compound & space group & theory & result \\
\hline
CdSbO$_{2}$F & P2$_{1}$/m & r2SCAN+rVV10 & conduction-band effective mass 1.30 m₀ \\
Li5RhO4 & P2/m & r2SCAN shifted to the HSE06 gap & refractive index n for 589 nm light polarised at 42° to the c axis 2.01; principal refractive index at 589 nm (43° from a) 2.07; refractive index along the b axis at 589 nm 2.12 \\
Pd$_{5}$Zn$_{2}$Sb & Fmm2 & r²SCAN & optical dielectric constant (real part, 633 nm) -6.4; imaginary dielectric function ε$_{2}$(633 nm) 17 \\
FeV5O12 & P1 & r2SCAN+U shifted to the HSE06 gap & n(0) 2.78; optical permittivity ε$_{opt}$ 7.74; n(589 nm) 1.85; zero-frequency electronic birefringence Δn(0) 0.638; optical birefringence at 589 nm 0.303; photon energy at which the direct absorption coefficient reaches 1 μm⁻¹ 0.92 eV \\
PdCu$_{6}$Zn & P-6m2 & r²SCAN & N(E$_{F}$) 0.31 per eV per atom \\
TlGeI$_{2}$Br & I4cm & r2SCAN+rVV10 & formation energy per atom -0.52 eV/atom \\
Ba$_{2}$MgSnTe$_{5}$ & Cmc2$_{1}$ & r2SCAN+rVV10 & mean Bader charge on barium atoms 1.40 e; mean Bader charge on magnesium atoms 1.62 e; mean Bader charge on tin atoms 0.77 e; mean Bader charge on tellurium atoms -1.04 e \\
NiZr$_{2}$S$_{4}$ & Cm & GW (G0W0@HSE06) & Z$_{VBM}$ 0.72; Z$_{CBM}$ 0.75 \\
BaZnAl$_{2}$ & R-3m & r²SCAN & unsigned quadrupole coupling constant (QCC) of Zn 11.7 MHz; highest-frequency Zn NQR line 3.50 MHz; electric field gradient V$_{zz}$ at Al 0.05 ×10²¹ V/m²; asymmetry parameter η of the Al EFG tensor 0.00; unsigned quadrupole coupling constant (QCC) of Al 0.165 MHz; highest-frequency Al NQR line 0.049 MHz \\
Sc4InSbN2 & P-6m2 & r²SCAN & optical dielectric constant (real part, 633 nm) -6.5; imaginary dielectric function ε$_{2}$(633 nm) 11 \\
La$_{4}$CoSb & P2$_{1}$/m & r²SCAN & plasma frequency 1.68 eV; Fermi-surface rms average of v$_{F}$ 2.28 ×10⁵ m/s; product of electrical resistivity ρ and carrier mean free path λ 41.8 ×10⁻¹⁶ Ω m²; minimum plasma frequency 1.23 eV; maximum Drude plasma frequency 2.02 eV; electrical resistivity times electron mean free path (ρ·λ) for transport along the best axis 29.9 ×10⁻¹⁶ Ω m² \\
KTlBeF$_{6}$ & P2$_{1}$/m & r²SCAN & nearest-neighbour Be–F distance 1.53 angstrom; nearest-neighbour Tl–F distance 2.21 angstrom; nearest-neighbour K–F distance 2.72 angstrom \\
Sc$_{5}$PTe$_{5}$ & C2/m & r2SCAN+rVV10 & modulus of elasticity in shear 41.2 GPa; Young's modulus of elasticity 101 GPa; Poisson's ratio 0.23; density ρ 5.26 g/cm³; B 61.9 GPa; universal anisotropy index A^U 0.54 \\
Cs$_{5}$TaO$_{4}$F$_{2}$ & Amm2 & r2SCAN+rVV10 & conduction-band effective mass 0.56 m₀ \\
Y$_{6}$CN$_{2}$S$_{3}$ & C2/m & r²SCAN & N(E$_{F}$) 0.26 per eV per atom \\
La$_{3}$BiN & P6$_{3}$/mmc & r2SCAN+rVV10 & absorptive part ε$_{2}$ of the interband dielectric function averaged from 800 to 2500 nm 27 \\